Sc₄As₃Te (P6₃/mmc, no. 194), Ni atom occupying an As lattice site (NiAs) (site 1 of 2), 1 of 18 replaced; DFT (r2SCAN); density of states N(E) averaged over approximately E_F ± 0.4 eV: 0.369 states/eV per atom